Simulation summary

At the DFT (PBE) level, NaGd2F7 (space group P-1) shows a mean atomic volume of 13.6 A^3/atom. At the LDA against the same structure level, Mg(OH)2 (space group Fdd2) (compare: structure) shows an E − E_ref (LDA, ref: lower-energy structure in the trial report) of 15 meV atom⁻¹. At the HSE06+D3 level, CNBr (space group Pmmn) shows a magnetic moment per atom of 0.00 μB/atom. According to r2SCAN meta-GGA, Li2Rh4Sn3 (space group R-3m) has a magnetic moment per atom of 0.00 μB/atom.